Relaxed structures from a DFT study of Al(N(CH3)2)2(acac) adsorbed on Al-terminated Ni2Al3(10-11)

They can include metastable forms and reference structures, such as a clean host or a free molecule. Learned potentials proposed many of the starting structures, and made any amorphous part.

A slab (Al97C9H19N2Ni48O2), relaxed in rev-vdW-DF2 with the first 80 atoms held:
177
Lattice="14.4624 0 0 -5.5086 13.3723 0 0 0 27.5" pbc="T T F"
Al 3.022 0.398 6
Al 11.372 2.069 6
Al 5.26 3.741 6
Al -0.852 5.412 6
Al 7.498 7.084 6
Al 1.386 8.755 6
Al 9.737 10.427 6
Al 3.625 12.099 6
Al 5.679 1.039 6.107
Al 8.526 1.554 6.054
Al -0.432 2.711 6.107
Al 2.414 3.226 6.054
Al 7.918 4.382 6.107
Al 10.764 4.897 6.054
Al 1.806 6.054 6.107
Al 4.652 6.569 6.054
Al 10.156 7.725 6.107
Al -1.46 8.24 6.054
Al 4.044 9.397 6.107
Al 6.891 9.912 6.054
Al -2.068 11.068 6.107
Al 0.779 11.583 6.054
Al 6.283 12.74 6.107
Al -5.333 13.255 6.054
Ni 1.365 1.507 7.418
Ni 9.716 3.178 7.418
Ni 3.604 4.85 7.418
Ni -2.508 6.521 7.418
Ni 5.842 8.193 7.418
Ni -0.27 9.864 7.418
Ni 8.081 11.536 7.418
Ni 1.969 13.207 7.418
Ni 10.133 0.478 7.528
Ni 4.022 2.149 7.528
Ni 12.372 3.821 7.528
Ni 6.26 5.492 7.528
Ni 0.148 7.164 7.528
Ni 8.498 8.835 7.528
Ni 2.386 10.507 7.528
Ni -3.725 12.178 7.528
Al 5.819 0.945 8.839
Al -0.292 2.617 8.839
Al 8.058 4.288 8.839
Al 1.946 5.96 8.839
Al 10.296 7.631 8.839
Al 4.184 9.303 8.839
Al -1.928 10.974 8.839
Al 6.423 12.646 8.839
Al 2.973 0.43 8.892
Al 8.477 1.587 8.946
Al 11.324 2.102 8.892
Al 2.365 3.258 8.946
Al 5.212 3.773 8.892
Al 10.716 4.929 8.946
Al -0.9 5.445 8.892
Al 4.604 6.601 8.946
Al 7.45 7.116 8.892
Al -1.508 8.273 8.946
Al 1.338 8.788 8.892
Al 6.843 9.944 8.946
Al 9.689 10.459 8.892
Al 0.73 11.616 8.946
Al 3.577 12.131 8.892
Al -5.381 13.287 8.946
Ni 10.275 0.383 10.257
Ni 4.163 2.054 10.257
Ni 12.514 3.726 10.257
Ni 6.402 5.397 10.257
Ni 0.29 7.069 10.257
Ni 8.64 8.74 10.257
Ni 2.529 10.412 10.257
Ni -3.583 12.083 10.257
Ni 12.932 1.025 10.366
Ni 6.82 2.696 10.366
Ni 0.708 4.368 10.366
Ni 9.058 6.04 10.366
Ni 2.946 7.711 10.366
Ni -3.166 9.383 10.366
Ni 5.185 11.054 10.366
Ni -0.927 12.726 10.366
Al 2.503 3.182 11.638
Al 10.846 4.841 11.639
Al 4.743 6.513 11.633
Al -5.267 13.203 11.632
Al 5.795 0.95 11.727
Al 8.601 1.495 11.652
Al -0.327 2.639 11.699
Al 8.035 4.305 11.723
Al 1.915 5.986 11.72
Al 10.283 7.641 11.711
Al -1.365 8.186 11.692
Al 1.285 8.823 11.728
Al 4.153 9.322 11.717
Al 6.981 9.86 11.656
Al -1.935 10.985 11.707
Al 0.867 11.513 11.72
Al 6.398 12.663 11.718
Al 2.926 0.468 11.751
Al 11.289 2.123 11.787
Al 5.18 3.792 11.782
Al -0.943 5.47 11.758
Al 7.424 7.136 11.785
Al 9.651 10.491 11.802
Al 3.532 12.162 11.774
Ni 13.105 0.91 13.214
Ni 1.26 1.611 13.222
Ni 7.001 2.58 13.206
Ni 0.886 4.269 13.17
Ni 9.258 5.908 13.211
Ni 3.146 7.579 13.165
Ni -3.016 9.288 13.183
Ni 5.336 10.934 13.175
Ni -0.771 12.606 13.249
Ni 9.627 3.219 13.292
Ni 3.535 4.912 13.276
Ni -2.549 6.597 13.291
Ni 5.779 8.245 13.264
Ni -0.37 9.93 13.307
Ni 7.983 11.597 13.289
Ni 1.839 13.206 13.353
Al 3.011 0.459 14.425
Al 8.798 1.321 14.419
Al -0.529 2.803 14.445
Al 2.641 3.085 14.432
Al 11.101 4.692 14.384
Al -0.772 5.479 14.445
Al 4.956 6.39 14.418
Al 1.414 8.751 14.365
Al -5.013 13.069 14.358
Al 5.598 1.106 14.464
Al 11.379 2.033 14.507
Al 5.272 3.727 14.497
Al 7.845 4.448 14.481
Al 1.781 6.107 14.495
Al 7.573 7.124 14.498
Al 10.166 7.736 14.477
Al 4.012 9.384 14.495
Al 7.096 9.774 14.461
Al -2.216 11.154 14.466
Al 3.555 11.978 14.461
Al 6.175 12.766 14.475
Al -1.28 8.164 14.606
Al 9.691 10.38 14.593
Al 0.831 11.429 14.74
O -2.468 10.978 16.355
O -1.517 8.49 16.501
C -3.857 10.43 16.546
N 0.454 11.24 16.751
H -2.386 6.007 16.948
C -2.809 8.117 16.968
C 10.639 9.028 16.992
H -0.673 13.052 16.962
H 1.819 9.621 17.091
H -4.602 12.372 17.135
Al -1.116 10.16 17.215
H 1.091 13.232 17.201
H 2.522 11.236 17.316
H 9.701 8.674 17.433
C 0.223 12.573 17.384
C 1.611 10.632 17.475
C -4.597 11.337 17.514
C 11.606 6.766 17.597
H 8.818 11.009 17.609
H 10.569 6.465 17.8
H -2.298 6.768 18.547
H -4.144 11.339 18.52
H 0.098 12.471 18.476
H 1.393 10.577 18.554
H -0.229 8.087 18.975
N -1.178 9.977 19.005
H -2.093 11.838 19.41
C -0.627 8.824 19.69
C -1.695 10.957 19.936
H -1.389 8.309 20.313
H 0.204 9.104 20.373
H -2.519 10.542 20.555
H -0.915 11.315 20.643

A slab (Al97C9H19N2Ni48O2), relaxed in rev-vdW-DF2 with the first 80 atoms held:
177
Lattice="14.4624 0 0 -5.5086 13.3723 0 0 0 27.5" pbc="T T F"
Al 3.022 0.398 6
Al 11.372 2.069 6
Al 5.26 3.741 6
Al -0.852 5.412 6
Al 7.498 7.084 6
Al 1.386 8.755 6
Al 9.737 10.427 6
Al 3.625 12.099 6
Al 5.679 1.039 6.107
Al 8.526 1.554 6.054
Al -0.432 2.711 6.107
Al 2.414 3.226 6.054
Al 7.918 4.382 6.107
Al 10.764 4.897 6.054
Al 1.806 6.054 6.107
Al 4.652 6.569 6.054
Al 10.156 7.725 6.107
Al -1.46 8.24 6.054
Al 4.044 9.397 6.107
Al 6.891 9.912 6.054
Al -2.068 11.068 6.107
Al 0.779 11.583 6.054
Al 6.283 12.74 6.107
Al -5.333 13.255 6.054
Ni 1.365 1.507 7.418
Ni 9.716 3.178 7.418
Ni 3.604 4.85 7.418
Ni -2.508 6.521 7.418
Ni 5.842 8.193 7.418
Ni -0.27 9.864 7.418
Ni 8.081 11.536 7.418
Ni 1.969 13.207 7.418
Ni 10.133 0.478 7.528
Ni 4.022 2.149 7.528
Ni 12.372 3.821 7.528
Ni 6.26 5.492 7.528
Ni 0.148 7.164 7.528
Ni 8.498 8.835 7.528
Ni 2.386 10.507 7.528
Ni -3.725 12.178 7.528
Al 5.819 0.945 8.839
Al -0.292 2.617 8.839
Al 8.058 4.288 8.839
Al 1.946 5.96 8.839
Al 10.296 7.631 8.839
Al 4.184 9.303 8.839
Al -1.928 10.974 8.839
Al 6.423 12.646 8.839
Al 2.973 0.43 8.892
Al 8.477 1.587 8.946
Al 11.324 2.102 8.892
Al 2.365 3.258 8.946
Al 5.212 3.773 8.892
Al 10.716 4.929 8.946
Al -0.9 5.445 8.892
Al 4.604 6.601 8.946
Al 7.45 7.116 8.892
Al -1.508 8.273 8.946
Al 1.338 8.788 8.892
Al 6.843 9.944 8.946
Al 9.689 10.459 8.892
Al 0.73 11.616 8.946
Al 3.577 12.131 8.892
Al -5.381 13.287 8.946
Ni 10.275 0.383 10.257
Ni 4.163 2.054 10.257
Ni 12.514 3.726 10.257
Ni 6.402 5.397 10.257
Ni 0.29 7.069 10.257
Ni 8.64 8.74 10.257
Ni 2.529 10.412 10.257
Ni -3.583 12.083 10.257
Ni 12.932 1.025 10.366
Ni 6.82 2.696 10.366
Ni 0.708 4.368 10.366
Ni 9.058 6.04 10.366
Ni 2.946 7.711 10.366
Ni -3.166 9.383 10.366
Ni 5.185 11.054 10.366
Ni -0.927 12.726 10.366
Al 8.595 1.486 11.632
Al 10.844 4.85 11.647
Al 4.737 6.513 11.624
Al 0.852 11.521 11.643
Al 5.781 0.965 11.735
Al 2.501 3.156 11.661
Al 5.178 3.797 11.741
Al 8.022 4.304 11.701
Al -0.96 5.486 11.738
Al 1.921 5.98 11.707
Al 10.293 7.641 11.7
Al -1.362 8.186 11.705
Al 4.165 9.322 11.711
Al 6.976 9.867 11.652
Al -1.941 10.98 11.715
Al 6.398 12.676 11.736
Al -5.254 13.214 11.658
Al 2.932 0.444 11.775
Al 11.268 2.122 11.759
Al -0.346 2.649 11.761
Al 7.412 7.148 11.775
Al 1.31 8.82 11.804
Al 9.653 10.491 11.781
Al 3.545 12.146 11.786
Ni 7.005 2.557 13.195
Ni 9.601 3.24 13.234
Ni 0.868 4.28 13.151
Ni 3.55 4.874 13.217
Ni 9.199 5.922 13.177
Ni 3.13 7.579 13.171
Ni -3.006 9.28 13.224
Ni 5.356 10.936 13.224
Ni -0.739 12.607 13.2
Ni 13.129 0.931 13.27
Ni 1.301 1.581 13.288
Ni -2.579 6.61 13.3
Ni 5.754 8.259 13.273
Ni -0.387 9.879 13.319
Ni 7.994 11.608 13.291
Ni 1.897 13.233 13.284
Al 8.845 1.357 14.4
Al 11.427 2.162 14.441
Al 5.232 3.651 14.424
Al 10.978 4.755 14.404
Al -0.86 5.401 14.438
Al 4.942 6.355 14.37
Al 10.052 7.768 14.425
Al 7.151 9.738 14.436
Al 1.064 11.33 14.408
Al -5.026 13.086 14.435
Al 3.094 0.475 14.477
Al 5.687 1.032 14.523
Al 2.564 3.149 14.53
Al 7.814 4.426 14.459
Al 1.884 6.023 14.491
Al 7.499 7.076 14.493
Al 1.322 8.606 14.517
Al 3.909 9.42 14.464
Al 9.741 10.427 14.495
Al -2.152 11.16 14.456
Al 3.645 12.072 14.51
Al 6.193 12.829 14.487
Al -0.371 2.752 14.628
Al -1.359 8.134 14.703
O -0.604 5.148 16.319
O 1.973 5.812 16.344
C -0.2 3.731 16.539
N -1.33 7.93 16.689
C 1.214 3.608 16.929
C 2.21 4.546 16.873
H 11.659 6.404 16.864
Al 0.29 6.688 16.86
H 4.344 4.823 16.997
H -0.058 9.611 17.005
H 11.031 8.071 17.076
H -1.804 9.951 17.206
H 12.286 3.222 17.257
C -2.576 7.395 17.28
H 1.476 2.664 17.417
C -1.009 9.2 17.382
C -1.131 3.155 17.597
C 3.51 4.426 17.599
H 13.561 2.093 17.776
H 3.73 3.384 17.866
H 2.69 7.621 18.143
H -2.484 7.304 18.375
H 3.457 5.029 18.522
H -0.911 9.04 18.468
H -1.037 3.698 18.554
N 0.778 6.855 18.607
C 2.01 7.508 19.002
H 1.837 8.523 19.423
H -0.995 6.082 19.452
C -0.098 6.652 19.738
H 2.546 6.931 19.786
H -0.436 7.6 20.216
H 0.414 6.07 20.534

A slab (Al97C9H19N2Ni48O2), relaxed in rev-vdW-DF2 with the first 80 atoms held:
177
Lattice="14.4624 0 0 -5.5086 13.3723 0 0 0 27.5" pbc="T T F"
Al 3.022 0.398 6
Al 11.372 2.069 6
Al 5.26 3.741 6
Al -0.852 5.412 6
Al 7.498 7.084 6
Al 1.386 8.755 6
Al 9.737 10.427 6
Al 3.625 12.099 6
Al 5.679 1.039 6.107
Al 8.526 1.554 6.054
Al -0.432 2.711 6.107
Al 2.414 3.226 6.054
Al 7.918 4.382 6.107
Al 10.764 4.897 6.054
Al 1.806 6.054 6.107
Al 4.652 6.569 6.054
Al 10.156 7.725 6.107
Al -1.46 8.24 6.054
Al 4.044 9.397 6.107
Al 6.891 9.912 6.054
Al -2.068 11.068 6.107
Al 0.779 11.583 6.054
Al 6.283 12.74 6.107
Al -5.333 13.255 6.054
Ni 1.365 1.507 7.418
Ni 9.716 3.178 7.418
Ni 3.604 4.85 7.418
Ni -2.508 6.521 7.418
Ni 5.842 8.193 7.418
Ni -0.27 9.864 7.418
Ni 8.081 11.536 7.418
Ni 1.969 13.207 7.418
Ni 10.133 0.478 7.528
Ni 4.022 2.149 7.528
Ni 12.372 3.821 7.528
Ni 6.26 5.492 7.528
Ni 0.148 7.164 7.528
Ni 8.498 8.835 7.528
Ni 2.386 10.507 7.528
Ni -3.725 12.178 7.528
Al 5.819 0.945 8.839
Al -0.292 2.617 8.839
Al 8.058 4.288 8.839
Al 1.946 5.96 8.839
Al 10.296 7.631 8.839
Al 4.184 9.303 8.839
Al -1.928 10.974 8.839
Al 6.423 12.646 8.839
Al 2.973 0.43 8.892
Al 8.477 1.587 8.946
Al 11.324 2.102 8.892
Al 2.365 3.258 8.946
Al 5.212 3.773 8.892
Al 10.716 4.929 8.946
Al -0.9 5.445 8.892
Al 4.604 6.601 8.946
Al 7.45 7.116 8.892
Al -1.508 8.273 8.946
Al 1.338 8.788 8.892
Al 6.843 9.944 8.946
Al 9.689 10.459 8.892
Al 0.73 11.616 8.946
Al 3.577 12.131 8.892
Al -5.381 13.287 8.946
Ni 10.275 0.383 10.257
Ni 4.163 2.054 10.257
Ni 12.514 3.726 10.257
Ni 6.402 5.397 10.257
Ni 0.29 7.069 10.257
Ni 8.64 8.74 10.257
Ni 2.529 10.412 10.257
Ni -3.583 12.083 10.257
Ni 12.932 1.025 10.366
Ni 6.82 2.696 10.366
Ni 0.708 4.368 10.366
Ni 9.058 6.04 10.366
Ni 2.946 7.711 10.366
Ni -3.166 9.383 10.366
Ni 5.185 11.054 10.366
Ni -0.927 12.726 10.366
Al 4.717 6.535 11.624
Al 6.984 9.863 11.648
Al 0.862 11.545 11.643
Al -5.252 13.198 11.626
Al 8.614 1.498 11.681
Al 11.268 2.137 11.73
Al -0.328 2.629 11.716
Al 2.498 3.158 11.67
Al 5.152 3.828 11.716
Al 8.043 4.305 11.718
Al 10.845 4.827 11.724
Al 1.911 5.988 11.71
Al 10.263 7.638 11.743
Al -1.384 8.185 11.656
Al 4.152 9.319 11.703
Al -1.932 10.995 11.721
Al 6.391 12.675 11.727
Al 2.934 0.437 11.78
Al 5.762 0.983 11.778
Al -0.953 5.478 11.768
Al 7.406 7.15 11.757
Al 1.303 8.82 11.787
Al 9.663 10.479 11.787
Al 3.538 12.151 11.75
Ni 0.838 4.262 13.145
Ni 13.146 0.88 13.187
Ni 6.968 2.602 13.172
Ni 3.478 4.911 13.245
Ni 3.13 7.579 13.238
Ni 5.736 8.277 13.248
Ni -2.981 9.275 13.209
Ni 5.36 10.947 13.161
Ni 1.941 13.268 13.244
Ni 1.306 1.57 13.267
Ni 9.605 3.253 13.309
Ni 9.208 5.908 13.279
Ni -0.363 9.914 13.302
Ni 8.02 11.596 13.281
Ni -0.693 12.62 13.279
Ni -2.639 6.513 13.352
Al 5.041 6.282 14.322
Al 11.385 2.038 14.367
Al 5.117 3.567 14.371
Al 7.526 7.185 14.434
Al -1.196 8.012 14.422
Al 3.941 9.49 14.442
Al -2.199 11.207 14.447
Al 1.14 11.372 14.385
Al 3.711 12.166 14.437
Al -4.92 13.031 14.38
Al 3.207 0.591 14.464
Al -0.479 2.706 14.485
Al 2.505 3.171 14.53
Al 7.679 4.492 14.498
Al -0.923 5.298 14.46
Al 1.682 6.08 14.469
Al 10.117 7.771 14.494
Al 1.387 8.714 14.504
Al 7.083 9.796 14.453
Al 9.724 10.37 14.505
Al 6.269 12.775 14.506
Al 8.708 1.462 14.566
Al 5.893 0.988 14.704
Al 10.827 4.719 14.75
O 8.266 1.775 16.352
O 7.617 4.359 16.474
C 6.812 1.446 16.6
N 10.478 4.462 16.752
C 6.349 3.945 16.965
H 5.541 5.941 16.987
H 9.321 6.252 16.983
C 6.053 2.621 17.053
H 11.887 2.876 17.065
Al 8.929 3.294 17.157
H 1.8 12.79 17.168
H 12.545 4.506 17.32
H 11.076 6.445 17.276
C 10.21 5.773 17.416
H 5.088 2.382 17.512
C 11.651 3.875 17.464
C 6.748 0.277 17.569
C 5.572 5.039 17.622
H 0.192 13.335 17.707
H 4.543 4.718 17.833
H 11.432 3.79 18.542
H 10.058 5.64 18.5
H 7.167 0.535 18.556
H 6.051 5.334 18.572
H 9.744 1.034 18.668
N 8.92 2.964 18.927
C 9.493 1.746 19.47
H 8.091 4.805 19.55
H 10.422 1.941 20.049
C 8.531 3.888 19.971
H 8.79 1.234 20.16
H 7.774 3.44 20.647
H 9.387 4.194 20.612

A slab (Al97C9H19N2Ni48O2), relaxed in rev-vdW-DF2 with the first 80 atoms held:
177
Lattice="14.4624 0 0 -5.5086 13.3723 0 0 0 27.5" pbc="T T F"
Al 3.022 0.398 6
Al 11.372 2.069 6
Al 5.26 3.741 6
Al -0.852 5.412 6
Al 7.498 7.084 6
Al 1.386 8.755 6
Al 9.737 10.427 6
Al 3.625 12.099 6
Al 5.679 1.039 6.107
Al 8.526 1.554 6.054
Al -0.432 2.711 6.107
Al 2.414 3.226 6.054
Al 7.918 4.382 6.107
Al 10.764 4.897 6.054
Al 1.806 6.054 6.107
Al 4.652 6.569 6.054
Al 10.156 7.725 6.107
Al -1.46 8.24 6.054
Al 4.044 9.397 6.107
Al 6.891 9.912 6.054
Al -2.068 11.068 6.107
Al 0.779 11.583 6.054
Al 6.283 12.74 6.107
Al -5.333 13.255 6.054
Ni 1.365 1.507 7.418
Ni 9.716 3.178 7.418
Ni 3.604 4.85 7.418
Ni -2.508 6.521 7.418
Ni 5.842 8.193 7.418
Ni -0.27 9.864 7.418
Ni 8.081 11.536 7.418
Ni 1.969 13.207 7.418
Ni 10.133 0.478 7.528
Ni 4.022 2.149 7.528
Ni 12.372 3.821 7.528
Ni 6.26 5.492 7.528
Ni 0.148 7.164 7.528
Ni 8.498 8.835 7.528
Ni 2.386 10.507 7.528
Ni -3.725 12.178 7.528
Al 5.819 0.945 8.839
Al -0.292 2.617 8.839
Al 8.058 4.288 8.839
Al 1.946 5.96 8.839
Al 10.296 7.631 8.839
Al 4.184 9.303 8.839
Al -1.928 10.974 8.839
Al 6.423 12.646 8.839
Al 2.973 0.43 8.892
Al 8.477 1.587 8.946
Al 11.324 2.102 8.892
Al 2.365 3.258 8.946
Al 5.212 3.773 8.892
Al 10.716 4.929 8.946
Al -0.9 5.445 8.892
Al 4.604 6.601 8.946
Al 7.45 7.116 8.892
Al -1.508 8.273 8.946
Al 1.338 8.788 8.892
Al 6.843 9.944 8.946
Al 9.689 10.459 8.892
Al 0.73 11.616 8.946
Al 3.577 12.131 8.892
Al -5.381 13.287 8.946
Ni 10.275 0.383 10.257
Ni 4.163 2.054 10.257
Ni 12.514 3.726 10.257
Ni 6.402 5.397 10.257
Ni 0.29 7.069 10.257
Ni 8.64 8.74 10.257
Ni 2.529 10.412 10.257
Ni -3.583 12.083 10.257
Ni 12.932 1.025 10.366
Ni 6.82 2.696 10.366
Ni 0.708 4.368 10.366
Ni 9.058 6.04 10.366
Ni 2.946 7.711 10.366
Ni -3.166 9.383 10.366
Ni 5.185 11.054 10.366
Ni -0.927 12.726 10.366
Al 2.482 3.157 11.632
Al 4.732 6.521 11.647
Al -1.375 8.184 11.625
Al -5.26 13.192 11.643
Al 5.794 0.975 11.735
Al 8.605 1.513 11.658
Al -0.331 2.636 11.735
Al 10.851 4.828 11.661
Al -0.934 5.469 11.742
Al 1.91 5.976 11.701
Al 7.391 7.157 11.738
Al 10.271 7.652 11.708
Al 4.181 9.312 11.7
Al 6.988 9.857 11.705
Al -1.947 10.993 11.711
Al 0.864 11.539 11.652
Al 6.409 12.652 11.715
Al 2.941 0.445 11.786
Al 11.282 2.115 11.775
Al 5.156 3.793 11.758
Al 8.005 4.32 11.76
Al 1.3 8.819 11.775
Al 9.66 10.491 11.804
Al 3.541 12.162 11.781
Ni 13.12 0.905 13.2
Ni 0.893 4.228 13.195
Ni 3.488 4.912 13.233
Ni 9.218 5.951 13.151
Ni -2.562 6.545 13.217
Ni 3.087 7.593 13.177
Ni -2.982 9.25 13.172
Ni 5.345 10.951 13.225
Ni -0.756 12.607 13.224
Ni 1.293 1.532 13.284
Ni 7.016 2.602 13.269
Ni 9.651 3.252 13.287
Ni 5.772 8.281 13.3
Ni -0.359 9.931 13.273
Ni 7.963 11.55 13.319
Ni 1.882 13.279 13.291
Al 8.833 1.385 14.435
Al 2.732 3.029 14.4
Al 5.314 3.833 14.44
Al -0.88 5.323 14.424
Al 4.865 6.426 14.405
Al 7.489 7.07 14.437
Al -1.17 8.026 14.37
Al 3.94 9.439 14.425
Al 1.039 11.409 14.436
Al -5.047 13.001 14.407
Al 3.042 0.371 14.51
Al 5.59 1.128 14.487
Al 11.444 2.146 14.477
Al -0.425 2.704 14.523
Al 10.915 4.82 14.53
Al 1.702 6.098 14.459
Al 10.233 7.694 14.493
Al 1.387 8.747 14.493
Al 9.673 10.277 14.517
Al -2.204 11.092 14.464
Al 3.629 12.098 14.495
Al 6.199 12.831 14.457
Al 7.979 4.421 14.627
Al 6.992 9.803 14.704
O 7.743 6.814 16.32
O 10.32 7.479 16.347
C 8.148 5.397 16.539
N 7.02 9.597 16.69
C 9.562 5.275 16.929
C 10.557 6.212 16.873
H 5.543 8.073 16.863
Al 8.636 8.35 16.864
H -1.771 6.491 16.996
H 8.294 11.275 17.008
H 4.919 9.742 17.077
H 6.549 11.618 17.21
H 6.172 4.885 17.257
C 5.772 9.064 17.28
H 9.825 4.329 17.414
C 7.344 10.866 17.385
C 7.217 4.82 17.597
C 11.858 6.091 17.598
H 7.448 3.758 17.777
H 12.079 5.048 17.861
H -3.431 9.277 18.162
H 5.864 8.971 18.375
H -2.656 6.691 18.522
H 7.442 10.704 18.47
H 7.31 5.363 18.555
N 9.117 8.511 18.614
C 10.349 9.16 19.018
H 7.34 7.733 19.447
H 10.174 10.172 19.445
C 8.236 8.301 19.741
H 10.88 8.577 19.801
H 7.896 9.247 20.222
H 8.745 7.715 20.535
